First-principles data

| compound | space group | case | functional | V/N [Å3/atom] |
|---|---|---|---|---|
| ZnCo₂ZrHf | Imm2, #44 | uniaxial strain ε = +2.25% along [010] | MACE-MPA-0 (machine-learned potential) | 15.8 |
| In2AlSbAs2 | P3m1 | - | r²SCAN | 28.6 |